Simulation summary

| compound | case | theory | remark | core-level C 1s binding-energy shift (relative to C bonded to H and 2 C in gaseous Hhfac) [eV] |
|---|---|---|---|---|
| amorphous SiO2 with 4.1 Si-CH3 groups/nm² | C atom (in C5H2F6O2; bonded to H and 2 C) of reacted hexafluoroacetylacetone (enol) (turned into C6H5F6O2 (with CH3 from the slab, on Si)), adsorbate coverage of 0.69 per nm² | PBEsol ΔSCF on r2SCAN+rVV10 geometries | not checked against measurements; one small patch, and a learned potential made the glass; other products may be lower | -1.93 |